Calculated properties

Compound & Space group & Case & Functional & Remark & Isotropic hyperfine coupling constant of ¹⁷⁷Hf [MHz] & Dipolar ¹⁷⁷Hf hyperfine coupling constant T (A∥ = a$_{iso}$ + 2T) [MHz] \\
\hline
polar orthorhombic HfO$_{2}$ & No. 29 & substitutional Sr impurity at the Hf site paired with a substitutional Ta impurity at the Hf site, charge -2, spin 1/2, about C1 symmetry, nucleus: Hf with 7 O at 2.04 to 2.26 Å, 3.46 Å from the atom with the most spin & PBEsol on HSE06 geometries & hardly checked against measurements for such a metal; the electron may be partly the host's own; the isotropic part lacks core polarization & 7.81 & 0.37 \\
HfZrO$_{4}$ & No. 7 & substitutional C impurity at the O site paired with a substitutional C impurity at the O site, polar orthorhombic phase, Hf and Zr in alternate (001) planes, charge +1, spin 1/2, on the O site with 2 Hf and 2 Zr at a mean 2.19 Å and the O site with 2 Hf and 2 Zr at a mean 2.19 Å, about C1 symmetry, nucleus: Hf with 7 O at 2.05 to 2.26 Å, 4.72 Å from the atom with the most spin & r²SCAN on HSE06 geometries & hardly checked against measurements for such a metal; this charge is never the stable one; the isotropic part lacks core polarization & 10.6 & 0.71 \\